First-principles data

SG4 run on InGa2Te2 in R3m finished: formation energy = -0.18 eV per atom
EAM (force field) run on TiCu5 in F-43m finished: shear modulus (Hill average) = 48.09 GPa, Young's modulus (Hill average) = 125.4 GPa, elastic constant C11 = 155.4 GPa, elastic constant C12 = 82.25 GPa, elastic constant C44 = 57.77 GPa, Poisson's ratio (Hill average) = 0.304